Calculations on MgPd2Zn3 (P6/mmm) with HSEsol yield a volume of 15.8 Å³ per atom.
Calculations on Sc3InAl2N6 (Pmmm) with r2SCAN meta-GGA yield a mean electron effective mass of 0.32 electron masses.
Calculations on tetragonal CoCuGa₂Ir₂Ti₂ (P4̄m2, tetragonal) with MGGAC yield a net magnetic moment of 0.16 μB per atom.
Calculations on monoclinic AuPd (Cm, monoclinic) with GGA-PBEsol yield a mean distance from Pd to its 12 nearest neighbours of 2.812 Å and a mean distance from Au to its 12 nearest neighbours of 2.816 Å.